Compound; Symmetry; Method; Remark; E_mix (ref. InAl2P3 and InGa2P3, both Cc) [meV/atom]
In2AlGa3P6; P1; DFT (LDA); doubtful: it includes the strain energy of another functional's geometry; 1.540